single Au atom adsorbed on a suspended 2H-WS₂ monolayer by DFT-HSE06 (remark: such values missed their lab check) -> transition level above valence band (+1/0) 0.50 eV, transition level below conduction band (+1/0) 1.86 eV, transition level relative to the vacuum level (+1/0) -5.61 eV
4H-carborundum, Fe at an interstitial site, N↑ − N↓ equivalent to 2 μB at q = 0 and 1 μB at q = -1 by DFT-HSE06 -> transition level above valence band (0/-1) 2.63 eV, transition level below conduction band (0/-1) 0.51 eV
rutile tin(IV) oxide, Er-for-Sn substitution by DFT-HSE06 (remark: a lower state may be missing; a charge may not be stable; the carriers may be the host's own; the host's gap may be too narrow; not checked against measurements; 4f levels left out) -> transition level above valence band (+1/0) 0.11 eV, transition level below conduction band (+1/0) 2.75 eV
hydrogen adatom on free-standing single-layer 1T-ZrS₂ by rev-vdW-DF2 (remark: a shallow level, mostly set by the cell's size; depends on the cell's size; such values missed their lab check) -> transition level above valence band (+1/0) 0.92 eV, transition level below conduction band (+1/0) 0.21 eV, transition level relative to the vacuum level (+1/0) -5.67 eV
hafnium zirconate (Cmmm), Ta at an interstitial site by G0W0 from r2SCAN + r2SCAN relaxation energies (remark: a lower state may be missing; spin-orbit coupling matters here, and is left out; less sure for a partly filled d or f shell; a charge may not be stable; the host's gap may be too narrow; not converged with the cell's size; not checked against measurements) -> transition level above valence band (+3/+2) 4.19 eV, transition level above valence band (+2/+1) 4.15 eV, transition level above valence band (+1/0) 4.31 eV
GeSi3 (P-4m2), Pt on Si's site, an ordered alloy, on the 1c site with 4 Si neighbours at a mean 2.36 Å by G0W0 from r2SCAN + r2SCAN relaxation energies (remark: spin-orbit coupling matters here, and is left out; less sure for a partly filled d or f shell; not converged with the cell's size; not checked against measurements) -> transition level above valence band (+1/0) 0.33 eV, transition level above valence band (0/-1) 0.73 eV
rhombohedral aluminium trifluoride, Co at an interstitial site by r2SCAN with HSE06 band edges (remark: a lower state may be missing; less sure for a partly filled d or f shell; the host's gap may be too narrow) -> transition level above valence band (+1/-1) 8.84 eV, transition level below conduction band (+1/-1) 1.68 eV, transition level above valence band (-1/-2) 10.21 eV, transition level below conduction band (-1/-2) 0.31 eV
substrate-free 1L-SnO with one adsorbed O atom by r2SCAN+rVV10 with spin–orbit coupling (remark: one charge is never the lowest in HSE06 (negative U); such values missed their lab check) -> transition level above valence band (0/-1) 2.39 eV, transition level below conduction band (0/-1) 1.02 eV, transition level relative to the vacuum level (0/-1) -3.47 eV, transition level above valence band (-1/-2) 2.17 eV, transition level below conduction band (-1/-2) 1.24 eV, transition level relative to the vacuum level (-1/-2) -3.70 eV
Ti on Mo's site beside O on S's site in free-standing monolayer 2H-MoS2 by DFT-HSE06 (remark: such values missed their lab check) -> transition level above valence band (-1/-2) 1.98 eV, transition level below conduction band (-1/-2) 0.24 eV, transition level relative to the vacuum level (-1/-2) -4.39 eV
Y substituting for N in free-standing single-layer h-BN by DFT-HSE06 (remark: the electrons may not be bound; the same atoms are lower as another defect; such values missed their lab check) -> transition level above valence band (0/-1) 4.59 eV, transition level relative to the vacuum level (0/-1) -1.98 eV
zincblende indium monophosphide, In monovacancy, N↑ − N↓ equivalent to 1 μB at q = -2 and 0 μB at q = -3 by HISS (remark: this method missed its lab check) -> transition level above valence band (-2/-3) 1.23 eV, transition level below conduction band (-2/-3) 0.50 eV
alpha-quartz silicon(IV) oxide (P3₂21), Sb-for-Si substitution, N↑ − N↓ equivalent to 0 μB at q = +1 and 1 μB at q = 0 by DD-r2SCAN -> transition level above valence band (+1/0) 5.40 eV, transition level below conduction band (+1/0) 5.18 eV
InAl₇N₈ (Cm), Ru-for-Al substitution, atomically ordered alloy, substitution at the 4b Wyckoff site, 4 neighbouring N atoms, average site–N distance 1.90 Å by DFT-HSE06 (remark: less sure for a partly filled d or f shell; the host's gap may be too narrow) -> transition level above valence band (-1/-2) 4.14 eV, transition level below conduction band (-1/-2) 0.41 eV
indium gallium zinc oxide (P2/m), Cr-for-Ga substitution, no cation disorder, net spin moment per supercell 2 μB in charge state +1 and 3 μB in charge state 0 by DFT-r2SCAN (remark: this method missed its lab check) -> transition level above valence band (+1/0) 1.45 eV, transition level below conduction band (+1/0) 0.34 eV
β-Ga2O3 (C2/m), Li on Ga's site next to a vacancy of O, in its lowest form at each charge by DFT-r2SCAN (remark: not checked against measurements) -> transition level above valence band (+1/0) 0.24 eV, pressure coefficient of the transition level's height above the valence band (+1/0) -8 meV/GPa, pressure coefficient of the transition level's depth below the conduction band (+1/0) 53 meV/GPa
intralayer Se_i in freestanding 1L-WSe₂ (2H, biaxial strain ε = −2%) by r2SCAN+rVV10 with spin–orbit coupling (remark: the same atoms are lower as another defect; such values missed their lab check) -> transition level above valence band (0/-1) 1.69 eV, transition level below conduction band (0/-1) -0.27 eV, transition level relative to the vacuum level (0/-1) -3.33 eV, transition level above valence band (-1/-2) 1.95 eV, transition level below conduction band (-1/-2) -0.52 eV, transition level relative to the vacuum level (-1/-2) -3.08 eV
an extra Mo atom in amorphous Nb2O5, mean over cells' lowest sites by DFT-r2SCAN (remark: not checked against measurements; a learned potential made the glass) -> transition level above valence band (+6/+5) 1.88 eV, transition level above valence band (+5/+1) 2.61 eV, transition level above valence band (+1/0) 2.91 eV
AlSb (F-43m), interstitial Na by r2SCAN+rVV10 with HSE06 band edges + a hydrogenic model with r2SCAN's band mass (remark: a lower state may be missing; spin-orbit coupling matters here, and is left out) -> transition level above valence band (+1/0) 1.72 eV, transition level below conduction band (+1/0) 0.03 eV
monoclinic hafnium(IV) oxide, Tc-for-Hf substitution, N↑ − N↓ equivalent to 3 μB at q = 0 and 2 μB at q = -1 by DD-r2SCAN -> transition level above valence band (0/-1) 4.41 eV, transition level below conduction band (0/-1) 2.17 eV
wurtzite gallium mononitride, Ga monovacancy, N↑ − N↓ equivalent to 1 μB at q = -2 and 0 μB at q = -3 by DFT-r2SCAN (remark: this method missed its lab check) -> transition level above valence band (-2/-3) 1.73 eV, transition level below conduction band (-2/-3) 0.63 eV
diamond (carbon), substitutional S impurity by r2SCAN with HSE06 band edges (remark: the host's gap may be too narrow) -> transition level above valence band (+1/0) 3.73 eV, transition level below conduction band (+1/0) 1.57 eV, transition level above valence band (0/-1) 4.96 eV, transition level below conduction band (0/-1) 0.34 eV
an adatom of Pd on free-standing monolayer 1T-SnS2 by DFT-HSE06 (remark: such values missed their lab check) -> transition level above valence band (+2/+1) 0.38 eV, transition level below conduction band (+2/+1) 2.15 eV, transition level relative to the vacuum level (+2/+1) -7.07 eV, transition level above valence band (+1/0) 0.91 eV, transition level below conduction band (+1/0) 1.62 eV, transition level relative to the vacuum level (+1/0) -6.54 eV
ScAl7N8 (Cm), interstitial O, an ordered alloy by DD-RSH-CAM (remark: a lower state may be missing; the carriers may be the host's own; a charge may not be stable; this method missed its lab check) -> transition level above valence band (+2/+1) 0.57 eV, transition level below conduction band (+2/+1) 5.44 eV
β-Si3N4 (P63/m), Se on N's site, in its lowest form at each charge by DD-r2SCAN (remark: a doubtful state; its two charges lie on unlike sites or axes; not checked against measurements) -> transition level above valence band (-1/-3) 5.20 eV, pressure coefficient of the transition level's height above the valence band (-1/-3) -28 meV/GPa, pressure coefficient of the transition level's depth below the conduction band (-1/-3) 42 meV/GPa
Ge on Sn's site in free-standing monolayer SnS (puckered) by dielectric-dependent range-separated hybrid r2SCAN (remark: the defect holds the carrier little better than the perfect sheet does; one charge is never the lowest in HSE06 (negative U); such values missed their lab check) -> transition level above valence band (+1/0) 0.30 eV, transition level below conduction band (+1/0) 2.78 eV, transition level relative to the vacuum level (+1/0) -5.37 eV
bixbyite diindium trioxide (Ia-3), Cl-for-O substitution by r2SCAN with HSE06 band edges + a hydrogenic model with r2SCAN's band mass (remark: the host's gap may be too narrow; this method missed its lab check) -> transition level above valence band (+1/0) 2.58 eV, transition level below conduction band (+1/0) 0.03 eV
monoclinic zirconium(IV) oxide, pair made of a F-for-O substitution and a Si-for-Zr substitution, lowest-energy structure taken separately for each charge by DFT-HSE06 (remark: its two charges lie on unlike sites or axes; not checked against measurements) -> transition level above valence band (+1/-1) 4.75 eV, pressure coefficient of the transition level's height above the valence band (+1/-1) 32 meV/GPa, pressure coefficient of the transition level's depth below the conduction band (+1/-1) -36 meV/GPa
substitutional N on the O site in amorphous Ga-Zn-O (Ga:Zn = 5:1), on a threefold-coordinated O site with Ga neighbors at 1.85, 1.85 and 1.89 Å in the pristine host by DFT-HSE06 (remark: a learned potential made the glass; not checked against measurements, and a related check on crystals missed; one site in one model) -> transition level above valence band (+1/-1) 2.26 eV
wurtzite aluminium nitride (P6₃mc), Ir-for-Al substitution by DD-RSH-CAM (remark: spin-orbit coupling matters here, and is left out; less sure for a partly filled d or f shell; a charge may not be stable) -> transition level above valence band (-3/-4) 6.17 eV, transition level below conduction band (-3/-4) 0.23 eV
α-Al2O3 (R-3c), C on Al's site next to interstitial O, in its lowest form at each charge by DFT-HSE06 (remark: not checked against measurements) -> transition level above valence band (+1/-1) 3.00 eV, pressure coefficient of the transition level's height above the valence band (+1/-1) 17 meV/GPa, pressure coefficient of the transition level's depth below the conduction band (+1/-1) 34 meV/GPa
cubic yttrium sesquioxide (Ia-3), pair made of a Si-for-Y substitution and H at an interstitial site, lowest-energy structure taken separately for each charge by DFT-HSE06 (remark: its two charges lie on unlike sites or axes; not checked against measurements) -> transition level above valence band (+2/0) 3.60 eV, pressure coefficient of the transition level's height above the valence band (+2/0) 32 meV/GPa, pressure coefficient of the transition level's depth below the conduction band (+2/0) -3 meV/GPa
2H-MoTe2 (P63/mmc), Sn on Te's site by G0W0 from r2SCAN + r2SCAN+rVV10 relaxation energies (remark: not converged with the cell's size; not checked against measurements) -> transition level above valence band (0/-1) 0.60 eV